Simulation summary

reaction Pt(CH3)3Cp(g) + CH3CH(CH3)OH(g) → Pt(s) + CH3C(CH3)O(g) + 4 C2H2(g) + 4 H2(g) by ωB97M(2) with measured sublimation enthalpies (remark: the same calculation in ωB97M-V missed its lab check) → enthalpy of reaction at 298 K 8.18 eV